DFT results

We ran PET-OMAD-S (machine-learned potential) on SrHgAs (P-6m2) and found that its formation energy is -0.64 eV per atom.
We ran DFT (PBEsol) on RuAu$_{7}$ (Fm-3m, no. 225) and found that its formation energy is 0.22 eV per atom.